formula & symmetry & method & result \\
\hline
Hf2MnCo6 & Fmmm & r2SCAN meta-GGA & resistivity–mean free path product along the worst axis 26.8 ×10⁻¹⁶ Ω m²; spin polarization P of the electric current 58 % \\
Zr2Rh5Si3 & Cmc21 & r2SCAN meta-GGA & resistivity–mean free path product along the worst axis 83.0 ×10⁻¹⁶ Ω m² \\
YRuSn2 & Cmcm & r2SCAN meta-GGA & resistivity–mean free path product along the worst axis 38.4 ×10⁻¹⁶ Ω m² \\
Pt5GaBi & P4/mmm & r2SCAN meta-GGA & resistivity–mean free path product along the worst axis 37.6 ×10⁻¹⁶ Ω m² \\
hexagonal MgMoB4 & P6/mmm & r2SCAN meta-GGA & resistivity–mean free path product along the worst axis 32.4 ×10⁻¹⁶ Ω m² \\
monoclinic Mg$_3$Pd$_7$ & C2/m, #12 & r2SCAN meta-GGA & resistivity–mean free path product along the worst axis 22.0 ×10⁻¹⁶ Ω m² \\
MnRh6Ga & P4/mmm & r2SCAN meta-GGA & resistivity–mean free path product along the worst axis 13.0 ×10⁻¹⁶ Ω m² \\
hexagonal La$_6$PtSn$_2$ & P$\bar{6}$2m, #189 & r2SCAN meta-GGA & resistivity–mean free path product along the worst axis 59.5 ×10⁻¹⁶ Ω m² \\
monoclinic SrPd$_2$Al$_8$ & C2/m, #12 & r2SCAN meta-GGA & resistivity–mean free path product along the worst axis 22.5 ×10⁻¹⁶ Ω m² \\
rhombohedral Y$_3$HfCo$_8$ & R3m, #160 & r2SCAN meta-GGA & resistivity–mean free path product along the worst axis 20.8 ×10⁻¹⁶ Ω m²; spin polarization P of the electric current 38 % \\
tetragonal Y$_2$NiSb$_4$ & P$\bar{4}$m2, #115 & r2SCAN+rVV10 & resistivity–mean free path product along the worst axis 87.0 ×10⁻¹⁶ Ω m² \\
Ti4Ni4Ge7 & I4/mmm & r2SCAN meta-GGA & resistivity–mean free path product along the worst axis 31.7 ×10⁻¹⁶ Ω m² \\